Computed values

Crystal; System; Method; Remark; E_mix (reference: In₃GaSe₄ and In₃GaTe₄ sheets of the same type) [meV/atom]
GaIn₃Se₂Te₂; two-dimensional structure; vdW-DF-cx; doubtful: it includes the strain energy of another functional's geometry; 14.04